Simulation summary

compound; symmetry; case; functional; result
Nb2NiPd9; I4/mmm, No. 139; double counting: fixed, bands: r2scan, kelvin: 600; r2SCAN+DMFT at 600 K with a fixed double counting, paramagnetic; "band gap of the paramagnetic state from DMFT 0.0 eV; largest screened local moment along one axis from paramagnetic DMFT 0.51 Bohr magnetons; largest unscreened (instantaneous) local moment along one axis within DMFT 1.73 Bohr magnetons"
GeO; Pnma; -; r2SCAN+rVV10; "G 26 GPa; Young's modulus 62 GPa"
AsO; P21/c, No. 14; -; r2SCAN+rVV10; "mass per unit volume 4.63 g/cm3; cohesive energy Ec 3.83 eV atom⁻¹"
CFe2GeTh; Cmcm, No. 63; double counting: fixed, bands: pbesol, kelvin: 600; PBEsol+DMFT at 600 K with a fixed double counting, paramagnetic; "band gap of the paramagnetic state from DMFT 0.0 eV; ratio of the DMFT effective mass to the band mass 2.00; DMFT-calculated electronic heat capacity coefficient per f.u. 27.9 mJ/(mol K²); largest screened local moment along one axis from paramagnetic DMFT 0.80 Bohr magnetons; largest unscreened (instantaneous) local moment along one axis within DMFT 1.99 Bohr magnetons"
CoCu2GeAs3; Pc; -; r2SCAN+rVV10; ΔHf 0.01 eV atom⁻¹
Ag2Mg2O3; I41/amd, No. 141; -; r2SCAN+rVV10; magnetization M 0.00 Bohr magnetons per atom
Fe2GeNi3O11; R3m, No. 160; -; r2SCAN+U; average volume per atom 10.9 A^3/atom
Zn3CoTaN4; P21/c; -; r²SCAN; ΔHf -0.34 eV atom⁻¹